Calculations on Al2Fe3Mo [P-3m1] with r²SCAN yield a density of 7.39 g/cm³, an energy above competing phases of 134 meV/atom and a cohesive energy of 4.57 eV/atom.
With r2SCAN+D4, we obtain for ZrTe3 [P2_1/m] a density of 6.58 g/cm³, an energy above competing phases of -10 meV/atom and a states at Fermi level of 0.30 per eV per atom. Experiment gives it a density of 6970 kg/m³, or 6.97 g/cm³.
Calculations on NbRbO3 [P4mm] with r2SCAN+rVV10 yield a density of 5.54 g/cm³, an energy above competing phases of -56 meV/atom and a cohesive energy of 5.99 eV/atom.
Calculations on Cu5Sb4Te5 [Imm2] with r²SCAN yield a density of 6.10 g/cm³, an energy above competing phases of 45 meV/atom, a cohesive energy of 2.97 eV/atom and a states at Fermi level of 0.25 per eV per atom.
Calculations on BaTh2N3 [C2/m] with r²SCAN yield a density of 9.44 g/cm³, an energy above competing phases of 56 meV/atom, a cohesive energy of 6.21 eV/atom and a states at Fermi level of 0.30 per eV per atom.
With MS2, we obtain for Cr3Si-type Nb3Sb a density of 9.14 g/cm³ and a states at Fermi level of 0.38 per eV per atom. In experiments on it, the density is 9.126 g/cm³ (β-W).
With r2SCAN+rVV10, we obtain for Be3Zn4H4Te5 [P1] a density of 4.84 g/cm³ and a cohesive energy of 2.86 eV/atom.
Calculations on RuCrB8 [P2_12_12] with r²SCAN yield a density of 5.10 g/cm³, an energy above competing phases of 70 meV/atom, a cohesive energy of 6.09 eV/atom and a states at Fermi level of 0.13 per eV per atom.
Calculations on periclase (MgO) with r2SCAN+rVV10 yield a density of 3.63 g/cm³, an energy above competing phases of -1578 meV/atom and a cohesive energy of 5.36 eV/atom. In experiments on it, the density is 3.58 g/cm³ (magnesia) and the cohesive energy is 5.225 eV per atom.
Calculations on Ir5Co2Mn [Amm2] with r²SCAN yield a density of 17.61 g/cm³, an energy above competing phases of 79 meV/atom, a cohesive energy of 6.09 eV/atom and a states at Fermi level of 0.74 per eV per atom.
With r²SCAN, we obtain for Hg3PdMo4Nb4 [C2/m] a density of 11.54 g/cm³, an energy above competing phases of 159 meV/atom, a cohesive energy of 4.46 eV/atom and a states at Fermi level of 0.68 per eV per atom.
With r²SCAN, we obtain for Cu15Sc16 [Fm-3m] (no spin) a density of 5.16 g/cm³, a cohesive energy of 4.20 eV/atom and a states at Fermi level of 0.644 per eV per atom.
With r²SCAN, we obtain for PdHf8Ge4Te8 [P3m1] a density of 8.58 g/cm³, an energy above competing phases of 75 meV/atom, a cohesive energy of 5.04 eV/atom and a states at Fermi level of 0.27 per eV per atom.
With r²SCAN, we obtain for Ca9As2Se6 [Cmcm] a density of 3.52 g/cm³, an energy above competing phases of 42 meV/atom and a cohesive energy of 4.34 eV/atom.
Calculations on CoLaC2 [Amm2] with r²SCAN yield a density of 6.77 g/cm³, an energy above competing phases of 21 meV/atom, a cohesive energy of 6.26 eV/atom and a states at Fermi level of 0.30 per eV per atom.
With r²SCAN, we obtain for NbBiNa2O6 [R3] a density of 5.94 g/cm³, an energy above competing phases of 40 meV/atom and a cohesive energy of 4.76 eV/atom.
Calculations on Nb4RbO10 [P2_1/c] with r²SCAN yield a density of 4.03 g/cm³, an energy above competing phases of 38 meV/atom, a cohesive energy of 6.47 eV/atom and a states at Fermi level of 0.16 per eV per atom.
With r²SCAN, we obtain for RbBa2TaNb2O10 [Cmcm] a density of 5.79 g/cm³ and a cohesive energy of 6.40 eV/atom.
Calculations on TlNi2GeO3(AsO4) [P-3] with r2SCAN+U+rVV10 yield a density of 6.30 g/cm³ and an energy above competing phases of 30 meV/atom.
With r2SCAN+rVV10, we obtain for Cr2Ge3O12 [C2/c] a density of 5.14 g/cm³, an energy above competing phases of 100 meV/atom and a cohesive energy of 4.88 eV/atom.
With r²SCAN, we obtain for Na2CaAl2SiO12P2 [Cc] a density of 3.10 g/cm³, an energy above competing phases of 51 meV/atom and a cohesive energy of 5.71 eV/atom.
With r²SCAN, we obtain for Al2Ir2Os2ZrHf [P-4m2] a density of 14.57 g/cm³, an energy above competing phases of 15 meV/atom and a cohesive energy of 7.08 eV/atom.
With r2SCAN+U, we obtain for Sr8AlV3O16 [C2/m] a density of 5.18 g/cm³ and an energy above competing phases of 14 meV/atom.
Calculations on BeBa5B2N6 [I4/mmm] with r2SCAN+rVV10 yield a density of 4.88 g/cm³, an energy above competing phases of 18 meV/atom and a cohesive energy of 5.16 eV/atom.
With r2SCAN+rVV10, we obtain for Be8Se9 [Cm] a density of 4.27 g/cm³, an energy above competing phases of 45 meV/atom and a cohesive energy of 4.10 eV/atom.
With r2SCANh, we obtain for Sn8PtSr7O24 [P4/mmm] a density of 6.88 g/cm³.
With PBEsol, we obtain for Nb4O5 [I4/m] a density of 7.76 g/cm³, an energy above competing phases of 251 meV/atom and a states at Fermi level of 0.30 per eV per atom.
With r²SCAN, we obtain for LuTa2C3 [C2/m] a density of 13.32 g/cm³, an energy above competing phases of -14 meV/atom, a cohesive energy of 7.93 eV/atom and a states at Fermi level of 0.24 per eV per atom.
Calculations on TaSeCl [C2/m] with vdW-DF-cx yield a density of 7.58 g/cm³, an energy above competing phases of 26 meV/atom and a states at Fermi level of 0.19 per eV per atom.
With r2SCAN+rVV10, we obtain for Bi3O2SeSI [P4nc] a density of 7.76 g/cm³, an energy above competing phases of 27 meV/atom and a cohesive energy of 3.44 eV/atom.
Calculations on Mg5Sc10Zr2Te21Se3 [P3m1] with r2SCAN+rVV10 yield a density of 4.84 g/cm³, an energy above competing phases of 31 meV/atom and a cohesive energy of 4.32 eV/atom.
Calculations on Zn16Mg7SrN16 [P-3m1] with r2SCANh yield a density of 5.66 g/cm³ and an energy above competing phases of 58 meV/atom.